harmonic transition-state theory on RPBE//rev-vdW-DF2 predicts that cyclo[CCH(O)CH2CH2CHCH]_ads → cyclo[CCH(O)CH2CHCHCH]_ads + H_ads at the ruthenium (10-11) surface has a decadic logarithm of the forward rate coefficient in s⁻¹ at 200 °C of 10.1, a decadic logarithm of the forward rate coefficient in s⁻¹ at 300 °C of 10.7, a decadic logarithm of the forward rate coefficient in s⁻¹ at 400 °C of 11.1 and a log10(k_rev/s⁻¹) at 300 °C, per site at unit coverages of 6.9.

harmonic transition-state theory on RPBE//rev-vdW-DF2 predicts that acac(ads) + NH3(ads) → Hacac(ads) + NH2(ads) on Mo(110) (Hacac: acetylacetone (enol), acac: acetylacetonate) (remark: the barrier may be too low, as DFT didn't follow the whole path) has a log10 of the site-normalized forward rate constant in s⁻¹ at unit coverages, 200 °C of -0.8, a log10 of the site-normalized forward rate constant in s⁻¹ at unit coverages, 300 °C of 1.4, a log10 of the site-normalized forward rate constant in s⁻¹ at unit coverages, 400 °C of 2.9 and a log10(k_rev/s⁻¹) at 300 °C, per site at unit coverages of 7.9.